{"formula": "La4SnSe3", "sg": "I4/mmm", "xc": "r2SCAN", "average DOS within approximately ±0.4 eV of the Fermi level [states/eV per atom]": 0.456}
{"formula": "AuAg2Pt3Ca3Sr3", "sg": "C2", "case": "ε_biax = -1.2% in the (100) plane", "xc": "HSE06", "average DOS within approximately ±0.4 eV of the Fermi level [states/eV per atom]": 0.340, "strain-induced change in total energy [meV atom⁻¹]": 2.356, "average in-plane stress (σ_xx + σ_yy)/2 (tensile > 0) [GPa]": -1.194}
{"formula": "InNi2Au", "sg": "F222", "xc": "PBEsol", "average DOS within approximately ±0.4 eV of the Fermi level [states/eV per atom]": 0.851, "maximum phonon frequency at Γ (simulation cell) [cm-1]": 216.2}
{"formula": "SnNiAg2S4", "sg": "Fmm2", "xc": "optB86b-vdW", "average DOS within approximately ±0.4 eV of the Fermi level [states/eV per atom]": 0.632, "max. atomic spin moment m_s [Bohr magnetons]": 0.407}
{"formula": "Hf4CoMg", "sg": "P4/mmm", "xc": "optPBE-vdW", "average DOS within approximately ±0.4 eV of the Fermi level [states/eV per atom]": 0.746, "spin polarization around the Fermi energy [%]": -3.85, "max. atomic spin moment m_s [Bohr magnetons]": 0.629}
{"formula": "Rh2Ir2RuCuW2", "sg": "C222", "xc": "HSE06", "average DOS within approximately ±0.4 eV of the Fermi level [states/eV per atom]": 0.400, "maximum phonon frequency at Γ (simulation cell) [cm-1]": 239.9, "energy of mixing ΔE_mix (reference states: WCuIrRh and WRuIrRh, both in space group I-4m2) [meV atom⁻¹]": 23.91}
{"formula": "Ag3CuNb2", "sg": "P-6m2", "xc": "BLYP", "average DOS within approximately ±0.4 eV of the Fermi level [states/eV per atom]": 0.434}
{"formula": "L10 IrMn", "sg": "P4/mmm", "case": "+2.25% uniaxial strain along [001], other dimensions held", "xc": "SCAN", "average DOS within approximately ±0.4 eV of the Fermi level [states/eV per atom]": 1.150, "max. atomic spin moment m_s [Bohr magnetons]": 3.408}
{"formula": "Al4Co6NbTa", "sg": "I4/mmm", "case": "(001) in-plane biaxial strain of -2.25%, no out-of-plane cell relaxation", "xc": "HSEsol", "average DOS within approximately ±0.4 eV of the Fermi level [states/eV per atom]": 0.304, "strain-induced change in total energy [meV atom⁻¹]": 21.30, "average in-plane stress (σ_xx + σ_yy)/2 (tensile > 0) [GPa]": -13.65}
{"formula": "Fe3N2", "sg": "I4/mmm", "case": "+0.75% [100] uniaxial strain", "xc": "rev-vdW-DF2", "remark": "not the ground state", "average DOS within approximately ±0.4 eV of the Fermi level [states/eV per atom]": 1.192, "max. atomic spin moment m_s [Bohr magnetons]": 2.458}
{"formula": "PtBa2", "sg": "R-3m", "xc": "AM05", "average DOS within approximately ±0.4 eV of the Fermi level [states/eV per atom]": 0.636}
{"formula": "L10 PtZn", "xc": "MS-PBEl", "average DOS within approximately ±0.4 eV of the Fermi level [states/eV per atom]": 0.221}
{"formula": "L12 titanium trialuminide", "sg": "Pm-3m", "xc": "LDA", "average DOS within approximately ±0.4 eV of the Fermi level [states/eV per atom]": 0.553}
{"formula": "Nb11Cu", "sg": "Immm", "xc": "r2SCAN+rVV10", "average DOS within approximately ±0.4 eV of the Fermi level [states/eV per atom]": 1.082}
{"formula": "ZnSr3", "sg": "P4/mmm", "xc": "PBEsol", "average DOS within approximately ±0.4 eV of the Fermi level [states/eV per atom]": 0.993}
{"formula": "SnIn7Au4", "sg": "P-43m", "xc": "AM05", "remark": "doubtful", "average DOS within approximately ±0.4 eV of the Fermi level [states/eV per atom]": 0.328}
{"formula": "Ag6Mg4SrBa", "sg": "P6/mmm", "xc": "optB86b-vdW", "average DOS within approximately ±0.4 eV of the Fermi level [states/eV per atom]": 0.473}
{"formula": "GaIn3Sc4Sr4", "sg": "I4mm", "case": "+2% [110] uniaxial strain, lateral dimensions fixed", "xc": "r2SCAN", "average DOS within approximately ±0.4 eV of the Fermi level [states/eV per atom]": 0.595, "strain-induced change in total energy [meV atom⁻¹]": 2.960, "uniaxial normal stress (compression negative) [GPa]": 1.512}
{"formula": "Al2Ni3Mo", "sg": "P4/mmm", "xc": "PBEsol", "average DOS within approximately ±0.4 eV of the Fermi level [states/eV per atom]": 0.672}
{"formula": "Sn2Se2S", "sg": "Pm", "xc": "r2SCAN+rVV10", "average DOS within approximately ±0.4 eV of the Fermi level [states/eV per atom]": 0.359, "maximum phonon frequency at Γ (simulation cell) [cm-1]": 259.0, "energy of mixing ΔE_mix (reference states: Sn2Se3 and Sn2S3, both in space group R-3m) [meV atom⁻¹]": 4.686}
{"formula": "Zn3RuCdCa", "sg": "R3m", "xc": "PBEsol", "average DOS within approximately ±0.4 eV of the Fermi level [states/eV per atom]": 0.384, "maximum phonon frequency at Γ (simulation cell) [cm-1]": 266.5}
{"formula": "AgKN2S6", "sg": "R3m", "xc": "HSE06", "average DOS within approximately ±0.4 eV of the Fermi level [states/eV per atom]": 0.197}
{"formula": "CsCl-type AlPd", "xc": "HSE06", "average DOS within approximately ±0.4 eV of the Fermi level [states/eV per atom]": 0.235}
{"formula": "AlV3Nb2", "sg": "R-3m", "xc": "LDA", "average DOS within approximately ±0.4 eV of the Fermi level [states/eV per atom]": 1.023}